Calculated properties

orthorhombic Sc2SbBi (space group Pbcm), (100) slab, 8.3 Å thick film by N12 (remark: doubtful: it includes the strain energy of another functional's geometry) => surface energy 0.84 J/m2